According to r2SCAN+rVV10, a neutral V_In center (site 4 of 4) in monoclinic In4GaAl3N8 [No. 6] (32-atom supercell, elemental reference states) (remark: doubtful: it includes the strain energy of another functional's geometry) has a defect formation energy of 6.3 eV.
At the PET-OMat-S (machine-learned potential) level, a neutral Y_Fe center in hexagonal Y2Fe3Al [No. 194] (36-atom supercell, elemental reference states) shows a defect formation energy of 1.7 eV.
At the BLYP level, a neutral V_O center (next to 1 Mn, 1 Sb and 1 Sn) in orthorhombic MnSn2SbO8 [No. 65] (24-atom supercell, elemental reference states) (remark: doubtful: it includes the strain energy of another functional's geometry) shows a defect formation energy of 2.0 eV.
According to GGA-PBEsol, a neutral V_Ti center in tetragonal TiRh4Zn2Al [No. 123] (32-atom supercell, elemental reference states) has a defect formation energy of 4.5 eV.
At the MACE-MPA-0 (machine-learned potential) level, a neutral C_i center in tetragonal MgIn2Bi [No. 123] (32-atom supercell, elemental reference states) (remark: doubtful: it relaxed to a cell whose proportions differ from the given one's by over 8%) shows a defect formation energy of 3.3 eV.
At the BEEF-vdW level, a neutral Fe_Ga center in tetragonal FeCo2Ga4 [No. 139] (28-atom supercell, elemental reference states) (remark: doubtful: it includes the strain energy of another functional's geometry) shows a defect formation energy of 0.4 eV.
At the r2SCAN meta-GGA level, a neutral V_La center in trigonal LaYCN2O2 [No. 156] (28-atom supercell, elemental reference states) shows a defect formation energy of 12.9 eV.
According to PET-OMat-S (machine-learned potential), a neutral In vacancy in Ni4AuIn [F-43m] (24-atom cell, from the pure elements) (remark: not the ground state) has a defect formation energy of 2.2 eV.